Computed values

Co migration by the interstitial mechanism in monoclinic HfO2 (P21/c) (path: the lowest for long-range travel along one line, charge +2) was studied in DFT-r2SCAN (remark: a change of spin could lower the barrier; a rival form or path lies close; the supercell may bias an open shell's anisotropy; not checked against measurements), where its strain derivative of the migration barrier for biaxial strain in the (001) plane (tensile positive) equals -55 meV/% and its strain coefficient of the migration energy under uniaxial tension along [100] equals -21 meV/%.

Within DFT-PBEsol, Fe migration by the interstitial mechanism in HfZrO4 (Pc) (an ordered alloy, path: the lowest for long-range travel along one line, charge +3) (remark: a change of spin could lower the barrier; a rival form or path lies close; the supercell may bias an open shell's anisotropy; not checked against measurements) is found to have a strain derivative of the migration barrier for biaxial strain in the (001) plane (tensile positive) of 53 meV/% and a strain coefficient of the migration energy under uniaxial tension along [100] of 40 meV/%.